First-principles data

Compound	Symmetry	System	Theory	Calculated bandgap energy [eV]
lithium lanthanum antimonide (Li3LaSb2)	P-3m1	on the lattice of Li3LaBi2	optB88-vdW	0.28
LiTiRuBi intermetallic	F-43m	on the lattice of LiTiRuSb	DFT (r2SCAN)	1.15